hydroxylated α-cristobalite SiO2(101) (single silanols, 4.9 OH/nm²), C atom (in C6H17HfN2S; bonded to 3 H and N; one of 2 alike) of the adsorbed product of the step O-Hf(NEtMe)3* + H2S → O-Hf(NEtMe)2(SH)* + HNEtMe (earlier: Hf(NEtMe)4 binds at O-H and loses NEtMe as HNEtMe), coverage 0.61 per nm²
functional: r2SCAN on r2SCAN+rVV10 geometries
remark: the product may have lower forms
ground-state QTAIM charge of C: 0.44 e
net Bader charge of the core-ionized carbon atom, core-hole charge included: -0.77 e
number of electrons gained by the adsorbate on core-hole formation from Bader analysis, which overestimates the charge transfer: 0.09
initial-state C 1s CLS range over like atoms (max − min): 0.28 eV